DFT results

Task: estimate the SG4 result for a K2NiF4-type C2S(100) slab (5.3 Å thick).
Answer: specific surface energy 1.30 J m-2

Q: What does HSE06 hybrid DFT give for the (110) surface of HgPb2Br4 in C2/m (12.7 Å film) (remark: doubtful: it includes the strain energy of another functional's geometry)?
A: The specific surface energy is 0.10 J m-2.

Task: estimate the HSE06 hybrid DFT result for an Y3GaSi3(100) slab in Imm2 (9.7 Å thick) (remark: doubtful: it includes the strain energy of another functional's geometry).
Answer: specific surface energy 1.26 J m-2

Q: What does MACE-MPA-0 (machine-learned potential) give for a NbPt6Ni2(100) slab in C2/m (22.0 Å thick)?
A: The specific surface energy is 1.83 J m-2.

Q: What does PBEsol+D3(BJ) give for a Ca2MgSe3(100) slab in Immm (8.1 Å thick) (remark: doubtful: it includes the strain energy of another functional's geometry)?
A: The specific surface energy is 1.10 J m-2.

Task: estimate the mBEEF result for the (100) surface of Ti2Nb3N5 in C2/m (10.2 Å film) (remark: doubtful: it includes the strain energy of another functional's geometry).
Answer: specific surface energy 1.37 J m-2

Task: estimate the MACE-MPA-0 (machine-learned potential) result for a nickel monoaluminide(11-20) slab in P3m1 (5.4 Å thick).
Answer: specific surface energy 1.54 J m-2

Q: What does HSE06 hybrid DFT give for a BaSrRu2O6(100) slab in I-42m (5.6 Å thick) (remark: doubtful: it includes the strain energy of another functional's geometry)?
A: The specific surface energy is 0.95 J m-2.

Q: What does r2SCAN meta-GGA give for a CaZnAl(100) slab in Imm2 (9.0 Å thick)?
A: The specific surface energy is 1.11 J m-2.

Task: estimate the HSE12s+SOC result for a Cu2HfS3(100) slab in P2_1/m (18.1 Å thick) (remark: doubtful: it includes the strain energy of another functional's geometry).
Answer: specific surface energy 0.27 J m-2

Task: estimate the DFT-LDA result for an orthorhombic ruthenium diboride(110) slab (9.7 Å thick) (remark: doubtful: it includes the strain energy of another functional's geometry).
Answer: specific surface energy 2.49 J m-2

Q: What does r2SCAN meta-GGA give for an Y2Co3Ge(10-10) slab in P6_3/mmc (13.4 Å thick)?
A: The specific surface energy is 0.89 J m-2.

Q: What does DFT (PBEsol) give for a PdNi5(10-10) slab in P-3m1 (4.4 Å thick)?
A: The specific surface energy is 2.37 J m-2.

Task: estimate the r2SCAN meta-GGA result for a NaSnF2Br(010) slab in P2_1/m (4.0 Å thick).
Answer: specific surface energy 0.15 J m-2

Q: What does vdW-DF-C09 give for a LiScIrSb(110) slab in F-43m (4.5 Å thick) (remark: doubtful: it includes the strain energy of another functional's geometry)?
A: The specific surface energy is 1.56 J m-2.

Q: What does r2SCAN meta-GGA give for a Cs3Ag2Cl3Br2(100) slab in I4/mmm (7.7 Å thick)?
A: The specific surface energy is 0.17 J m-2.